{"formula": "GeSc2STe3", "sg": "R3m", "case": "+1% biaxial strain in the (0001) plane", "xc": "rVV10", "min. optical phonon freq. at Γ (imag. as negative) [cm⁻¹]": 33.03}
{"formula": "As3B2In", "sg": "Imm2", "xc": "hybrid DFT (HSE06)", "calculated minimum direct band gap [eV]": 0.825}